DFT results

formula & method & remark & result \\
\hline
HfTe$_{5}$(010)/WC(10-11) junction & r²SCAN+rVV10 & - & interfacial work of separation 1.57 J m⁻²; minimum interfacial distance 2.71 Å; contact potential difference V$_{CPD}$ 0.386 eV \\
Pd$_{3}$Sn(100)/Ca$_{4}$Sb$_{2}$O(001) junction & r²SCAN+rVV10 & this method failed a lab check: work of separation & interfacial work of separation 1.95 J m⁻² \\
Fm-3m TiC(100) on P4/nmm BaHfN2(001) & r²SCAN+rVV10 & this method failed a lab check: work of separation & interfacial work of separation 1.09 J m⁻² \\
AlGaAs$_{2}$(001) [zincblende (100)]/SrO(100) junction & r²SCAN+rVV10 & - & interfacial work of separation 0.880 J m⁻²; minimum interfacial distance 1.92 Å; interface dipole (ID) 3.02 eV \\
Be(0001)/CdZnTe$_{2}$(100) [zincblende (110)] junction & r²SCAN+rVV10 & this method failed a lab check: work of separation & interfacial work of separation 0.621 J m⁻² \\
I4/mmm ZrAl3(001) on P42/mnm RuO2(110) & r²SCAN+rVV10 & - & interfacial work of separation 3.67 J m⁻²; minimum interfacial distance 1.74 Å; contact potential difference V$_{CPD}$ -1.27 eV \\
Pm-3m TiIr3(111) on Fm-3m Pt(111) & r²SCAN+rVV10 & - & interfacial work of separation 5.33 J m⁻²; minimum interfacial distance 2.70 Å; contact potential difference V$_{CPD}$ -0.853 eV \\
HoTl(110)/Zr$_{3}$Si(100) junction & r²SCAN+rVV10 & - & interfacial work of separation 2.53 J m⁻²; minimum interfacial distance 2.83 Å; contact potential difference V$_{CPD}$ 0.212 eV \\
R-3m NaScO2(10-14) on F-43m InAs(110) & r²SCAN+rVV10 & - & interfacial work of separation 0.401 J m⁻²; minimum interfacial distance 2.18 Å; interface dipole (ID) -1.25 eV \\
I4/mmm Na2HgO2(001) on I-43d Sc4C3(100) & r²SCAN+rVV10 & - & interfacial work of separation 1.56 J m⁻²; minimum interfacial distance 1.80 Å; interface dipole (ID) 0.0996 eV \\
Au(111)/K$_{2}$SiF$_{6}$(111) junction & r²SCAN+rVV10 & this method failed a lab check: work of separation & interfacial work of separation 0.323 J m⁻² \\
cubic CdS(100)/Cu$_{2}$ZnSnSe$_{4}$(100) junction & r²SCAN+rVV10 & - & interfacial work of separation 1.80 J m⁻²; minimum interfacial distance 2.24 Å; interface dipole (ID) 0.599 eV \\
Mo(110)/TiSi$_{2}$(001) (Fddd) junction & r²SCAN+rVV10 & - & interfacial work of separation 4.67 J m⁻²; minimum interfacial distance 2.43 Å; contact potential difference V$_{CPD}$ 0.984 eV \\
Fm-3m Al(111) on Pnma Cd2GeAs4(100) & r²SCAN+rVV10 & this method failed a lab check: work of separation & interfacial work of separation 1.03 J m⁻² \\
P-3m1 SrZn2As2(10-11) on Fd-3m Ge(110), fit 3 & r²SCAN+rVV10 & - & interfacial work of separation 0.707 J m⁻²; minimum interfacial distance 2.41 Å; interface dipole (ID) -1.24 eV \\
NiWO$_{4}$(010)/rhombohedral Al$_{2}$O$_{3}$(01-12) junction & r²SCAN+rVV10 & - & interfacial work of separation 1.91 J m⁻²; minimum interfacial distance 1.93 Å; interface dipole (ID) -0.690 eV \\
PdTe(10-10)/tetragonal PbTiO$_{3}$(100) junction & r²SCAN+rVV10 & this method failed a lab check: work of separation & interfacial work of separation 0.401 J m⁻² \\
Cu$_{2}$SiSe$_{3}$(010)/AlP(110) junction & r²SCAN+rVV10 & - & interfacial work of separation 1.76 J m⁻²; minimum interfacial distance 2.22 Å; interface dipole (ID) 0.309 eV \\
Mo(110)–ZnTiO$_{3}$(10−14) interface & r²SCAN+rVV10 & this method failed a lab check: a work of adhesion's change between two substrates & interfacial work of separation 2.24 J m⁻²; metal–substrate work of adhesion W$_{a}$ (not exceeding 2σ_metal) 2.24 J m⁻²; wetting angle 110 degrees \\
CeO$_{2}$(111)/Ag$_{3}$AsS$_{4}$(010) junction & r²SCAN+rVV10 & - & interfacial work of separation 0.591 J m⁻²; minimum interfacial distance 2.32 Å; interface dipole (ID) -0.669 eV \\
Sc$_{5}$Si$_{3}$(0001)/Ti$_{3}$AlC$_{2}$(0001) junction & r²SCAN+rVV10 & - & interfacial work of separation 3.48 J m⁻²; minimum interfacial distance 2.65 Å; contact potential difference V$_{CPD}$ -0.567 eV \\
InAs(110)/ScNbO$_{4}$(110) junction, lattice match 2 & r²SCAN+rVV10 & - & interfacial work of separation 0.458 J m⁻²; minimum interfacial distance 2.21 Å; interface dipole (ID) 0.304 eV \\
AuSn$_{4}$(001)/PtTe(0001) junction & r²SCAN+rVV10 & - & interfacial work of separation 0.640 J m⁻²; minimum interfacial distance 3.17 Å; contact potential difference V$_{CPD}$ -0.514 eV \\
BaO$_{2}$(110)/OsSb$_{2}$(010) junction & r²SCAN+rVV10 & - & interfacial work of separation 0.356 J m⁻²; minimum interfacial distance 3.40 Å; interface dipole (ID) -1.41 eV \\
Sn(100)/ThTe(110) junction, lattice match 2 & r²SCAN+rVV10 & - & interfacial work of separation 1.46 J m⁻²; minimum interfacial distance 3.25 Å; contact potential difference V$_{CPD}$ 1.42 eV \\
AgI(110)/GaAs(110) junction & r²SCAN+rVV10 & - & interfacial work of separation 0.515 J m⁻²; minimum interfacial distance 2.51 Å; interface dipole (ID) 0.448 eV \\
Pt(111)/ScB$_{12}$(110) junction & r²SCAN+rVV10 & - & interfacial work of separation 4.75 J m⁻²; minimum interfacial distance 2.07 Å; contact potential difference V$_{CPD}$ 1.84 eV \\
rhombohedral MoS$_{2}$(0001)/ZnO(0001)A junction & r²SCAN+rVV10 & - & interfacial work of separation 0.606 J m⁻²; minimum interfacial distance 2.60 Å; interface dipole (ID) -0.198 eV \\
P63/mmc Mg(0001) on Fm-3m GdSb(100) & r²SCAN+rVV10 & - & interfacial work of separation 0.944 J m⁻²; minimum interfacial distance 2.83 Å; contact potential difference V$_{CPD}$ -0.242 eV \\
P-3m1 La2O3(0001) on P63/m Sr3GaN3(0001) & r²SCAN+rVV10 & - & interfacial work of separation 1.00 J m⁻²; minimum interfacial distance 2.23 Å; interface dipole (ID) 0.928 eV \\
VRh$_{3}$(100)/Ba$_{2}$In$_{2}$O$_{5}$(100) junction & r²SCAN+rVV10 & this method failed a lab check: work of separation & interfacial work of separation 2.63 J m⁻² \\
LaOS(111)/GaAs(110) junction & r²SCAN+rVV10 & - & interfacial work of separation 0.448 J m⁻²; minimum interfacial distance 2.36 Å; interface dipole (ID) -1.06 eV \\